Calculated properties

Ga on Sn's site beside a vacancy of S in free-standing monolayer 1T-SnS2 by rev-vdW-DF2 (remark: not checked against measurements) -> binding energy (positive if they attract) (between neutral defects) 1.42 eV
Zn on In's site beside a vacancy of Se in free-standing monolayer InSe by HSE06 hybrid DFT (remark: not checked against measurements) -> binding energy (positive if they attract) (between neutral defects) 0.51 eV
Y on W's site beside an adatom of H in free-standing monolayer 2H-WS2 by HSE06 hybrid DFT (remark: the same atoms are lower as another defect; not checked against measurements) -> binding energy (positive if they attract) (between neutral defects) 1.69 eV